Simulation summary

optB88-vdW gives orthorhombic Sn3GeO8 (Immm) (+2.25% shear, axes [010] and [100]) a calculated band gap of 0.72 eV. GW (G₀W₀@PBE) gives LiZnP (F-43m) a calculated smallest direct gap of 2.437 eV. r2SCAN+D3(BJ)-ATM gives rock-salt potassium fluoride (+1% strain applied along the [001] axis) a mean electron mass of 0.54 electron masses. MACE-MPA-0 (machine-learned potential) gives tetragonal Ag3In4 (I4/mmm) (+0.75% strain applied along the [001] axis) a volume of 22.9 Å³ per atom. LDA predicts that Heusler FeCo2Ge (Fm-3m) (P = 7.5 GPa) has a net moment of 1.29 μB per atom. When FeCo2Ge (Fm-3m) at ambient pressure is measured, the saturation moment per atom is 1.39 μB (at 4.2 or 5 K). PET-OMAD-S (machine-learned potential) gives a sheet of SnS2 a lowest optical phonon at the zone centre (negative if imaginary) of 191.5 cm⁻¹. GFN1-xTB (tight binding) gives wurtzite SiGe (P63mc) a calculated smallest direct gap of 1.050 eV. PW91 gives wurtzite copper(I) chloride (+1% strain applied along the [1-100] axis) a calculated smallest direct gap of 0.581 eV. Measurements on unstrained CuCl (F-43m) find a band gap of 3.35 eV (bulk).